First-principles data

When a 2D sheet of WMoO6 is calculated with DFT-LDA, the electron band mass is 0.55 m0.